DFT results

HfTa2Mo in Immm, no. 71 / r²SCAN / bulk resistivity times mean free path along the axis where the product is largest 11.0 ×10⁻¹⁶ Ω m²
Dy9Sb5O5 in P4/n, no. 85 / r²SCAN / bulk resistivity times mean free path along the axis where the product is largest 146 ×10⁻¹⁶ Ω m²
HfZr2C3 in P-3m1, no. 164 / r²SCAN / bulk resistivity times mean free path along the axis where the product is largest 31.2 ×10⁻¹⁶ Ω m²
Sc3MnC4 in Immm / r²SCAN / bulk resistivity times mean free path along the axis where the product is largest 109 ×10⁻¹⁶ Ω m²
alpha-Np / r²SCAN / bulk resistivity times mean free path along the axis where the product is largest 14.7 ×10⁻¹⁶ Ω m²
Sc2VPd9 in P4/mmm, no. 123 / r²SCAN / bulk resistivity times mean free path along the axis where the product is largest 46.9 ×10⁻¹⁶ Ω m²
La4Ag2Au5 in P2/m / r²SCAN / bulk resistivity times mean free path along the axis where the product is largest 19.0 ×10⁻¹⁶ Ω m²
MgRh4Ir in C2/m, no. 12 / r²SCAN / bulk resistivity times mean free path along the axis where the product is largest 10.3 ×10⁻¹⁶ Ω m²
Ba2Pd5Ag5 in Pmmm, no. 47 / r²SCAN / bulk resistivity times mean free path along the axis where the product is largest 32.0 ×10⁻¹⁶ Ω m²
Ca2Rh3Ir2B4 in Fmmm, no. 69 / r²SCAN / bulk resistivity times mean free path along the axis where the product is largest 21.2 ×10⁻¹⁶ Ω m²
Ca8Pt3Au2 in Cmmm / r²SCAN / bulk resistivity times mean free path along the axis where the product is largest 30.2 ×10⁻¹⁶ Ω m²
BaLa2YRu in P4/mmm, no. 123 / r²SCAN / bulk resistivity times mean free path along the axis where the product is largest 23.4 ×10⁻¹⁶ Ω m²
Sc2Ni3Si in P63/mmc, no. 194 / r²SCAN / bulk resistivity times mean free path along the axis where the product is largest 25.1 ×10⁻¹⁶ Ω m²
Hf2TaNbGe2 in Immm / r²SCAN / bulk resistivity times mean free path along the axis where the product is largest 19.1 ×10⁻¹⁶ Ω m²
La3RhPd2In2Sn in Amm2, no. 38 / r²SCAN / bulk resistivity times mean free path along the axis where the product is largest 22.2 ×10⁻¹⁶ Ω m²
SrPdAu4In in I-4m2 / r²SCAN / bulk resistivity times mean free path along the axis where the product is largest 20.8 ×10⁻¹⁶ Ω m²
AuIn6Ge2 in P-62m, no. 189 / r²SCAN / bulk resistivity times mean free path along the axis where the product is largest 14.0 ×10⁻¹⁶ Ω m²
ScRh5Al4 in P4/mmm, no. 123 / r²SCAN / bulk resistivity times mean free path along the axis where the product is largest 22.2 ×10⁻¹⁶ Ω m²
NiPt2Zn4 in R-3m / r²SCAN / bulk resistivity times mean free path along the axis where the product is largest 13.0 ×10⁻¹⁶ Ω m²
NbVNi in Amm2 / r²SCAN / bulk resistivity times mean free path along the axis where the product is largest 24.9 ×10⁻¹⁶ Ω m²
Ag3Al4 in R-3m, no. 166 / r²SCAN / bulk resistivity times mean free path along the axis where the product is largest 15.0 ×10⁻¹⁶ Ω m²
CoPd3Te8 in C2/m, no. 12 / r²SCAN+rVV10 / bulk resistivity times mean free path along the axis where the product is largest 35.0 ×10⁻¹⁶ Ω m²
Sr8Pd2Pt in C2/m, no. 12 / r²SCAN / bulk resistivity times mean free path along the axis where the product is largest 54.0 ×10⁻¹⁶ Ω m²
KAgCrBr6 in P312 / r²SCAN+U+rVV10 / bulk resistivity times mean free path along the axis where the product is largest 115 ×10⁻¹⁶ Ω m² / transport spin polarization 100 %
Li4AgGaAl2 in P-4m2, no. 115 / r²SCAN / bulk resistivity times mean free path along the axis where the product is largest 15.9 ×10⁻¹⁶ Ω m²
LaRh2Ga in R-3m, no. 166 / r²SCAN / bulk resistivity times mean free path along the axis where the product is largest 18.4 ×10⁻¹⁶ Ω m²
MgHf2Ti3N6 in C2/m, no. 12 / r²SCAN / bulk resistivity times mean free path along the axis where the product is largest 21.3 ×10⁻¹⁶ Ω m²
LaAgAsO in P4/nmm, no. 129 / r²SCAN / bulk resistivity times mean free path along the axis where the product is largest 58.6 ×10⁻¹⁶ Ω m²
Ba3Pd2Zn4 in C2/m, no. 12 / r²SCAN / bulk resistivity times mean free path along the axis where the product is largest 22.2 ×10⁻¹⁶ Ω m²
Rh4SiP in R-3m, no. 166 / r²SCAN / bulk resistivity times mean free path along the axis where the product is largest 8.13 ×10⁻¹⁶ Ω m²
La2Rh4GeAs3 in P-4m2 / r²SCAN / bulk resistivity times mean free path along the axis where the product is largest 51.9 ×10⁻¹⁶ Ω m² / transport spin polarization 5 %
Ca3Rh7Zn2 in R-3m, no. 166 / r²SCAN / bulk resistivity times mean free path along the axis where the product is largest 50.0 ×10⁻¹⁶ Ω m²